Calculated properties

Q: What does derived from the RPA on a second structure type (on r2SCAN's orbitals) give for zinc-blende MgTe (type: rock salt)?
A: The abs(E$_{RPA}$ − E$_{RPA}$(rock salt)) is 50 meV atom⁻¹.